DFT results

With hybrid DFT (HSE06), we obtain for RuGe4P4 [P1] an electronic permittivity of 13.8, a refractive index of 3.72, a birefringence of 0.126, a reflectance below the gap of 0.332 and an electronic polarisability of 31.6 Å³ per formula unit.
Calculations on AuAlCr₄S₈ [F-43m] with r²SCAN and HSE06 yield an electronic permittivity of 8.36, an ionic permittivity of 2.43, a refractive index of 2.89, a birefringence of 0.000, a reflectance below the gap of 0.236 and an electronic polarisability of 43.2 Å³ per formula unit.